At the r²SCAN broken-symmetry total energies level, the negatively charged NV center with a side-site silicon atom in diamond strained by (−1%, −1%, 0%) with carbon-13 at 0.56% and silicon-29 at 10% abundance shows a ΔEST (singlet minus triplet) of 0.16 eV.
At the VASP (PBEsol) level, GaP grown at 600 °C with anion share 0.7, incorporating 37% GaAs and 10^19.15 beryllium atoms per cm³ shows a decimal logarithm of the hole number density per cubic centimetre of 19.15, an acceptor level above the valence band maximum of 0.0322 eV and a supersaturation in energy terms of -0.276 eV.
According to r2SCAN, LaCu4Ag [F-43m] has a net magnetization of 0.00 Bohr magnetons per atom.
At the DFT code (PBEsol) level, GaAs: GaAs with 2 N and 1 H added, and 2 As and 1 Ga removed, in charge state −2, structure 34a7e1 shows a relative energy (starting structure = 0) of 0.13 eV.